According to DFT-r2SCAN, rhombohedral ordered Cd₀.₂Zn₀.₈S₀.₄Se₀.₆ (R3m) has a hole mass (harmonic mean over directions) of 0.323 m_e.